{"compound": "aluminum-doped TiO2 anatase (2 Al in place of titanium and 1 vacant oxygen site in 8 formula units)", "system": "one quasi-random cell, stress-free, space group P-1, the ideal anatase cell's axes a ≤ b", "method": "LDA", "remark": "the same calculation in PBEsol on the r2SCAN+rVV10 structure missed its lab check; the anatase cell is partly reconstructed; its symmetry isn't settled", "high-frequency dielectric constant along a": 5.53, "b-axis optical permittivity": 5.60, "optical permittivity ε∞ along c": 5.64}
{"compound": "perovskite BaSnO3", "system": "(001) film at +3% biaxial strain, space group Fmmm, pseudocubic axes a ≤ b", "method": "LDA", "remark": "the same calculation in PBEsol on the r2SCAN+rVV10 structure missed its lab check; its symmetry isn't settled; the gap is narrow, which makes responses unsure", "high-frequency dielectric constant along a": 5.12, "b-axis optical permittivity": 5.13, "optical permittivity ε∞ along c": 5.01}
{"compound": "perovskite SrTiO3 with 1 W substituting for Ti and 1 Sr vacancy per 8 formula units", "system": "lowest arrangement found, stress-free, space group R3, pseudocubic axes a ≤ b ≤ c", "method": "PBEsol", "remark": "the same calculation in PBEsol on the r2SCAN+rVV10 structure missed its lab check", "high-frequency dielectric constant along a": 6.11, "b-axis optical permittivity": 6.11, "optical permittivity ε∞ along c": 6.11}
{"compound": "(Sr, Ta) co-doped anatase TiO2 (1 Sr_Ti + 2 Ta_Ti in 16 f.u.)", "system": "lowest arrangement found, stress-free, space group C2, the ideal anatase cell's axes a ≤ b", "method": "LDA", "remark": "the same calculation in PBEsol on the r2SCAN+rVV10 structure missed its lab check", "high-frequency dielectric constant along a": 6.31, "b-axis optical permittivity": 6.31, "optical permittivity ε∞ along c": 5.70}